First-principles data

crystal; symmetry; case; method; result
Hf5NbRh4; P4/mmm; (110) surface, 9.3 Å film; DFT (r2SCAN); electronic DOS in a window of about ±0.2 eV centered on the Fermi energy 0.730 states/eV per atom
(11-20) KGdS2 surface; R-3m, #166; 6.1 Å film; hybrid DFT (HSE06); total magnetic moment per atom 1.75 μ_B/atom
MgYAlGe2; P3m1; (11-20) surface, 8.5 Å film; DFT (r2SCAN); calculated band gap 0.28 eV
Nb2VCr; Cmmm, #65; -; DFT-PBEsol; electronic DOS in a window of about ±0.4 eV centered on the Fermi energy 1.355 states/eV per atom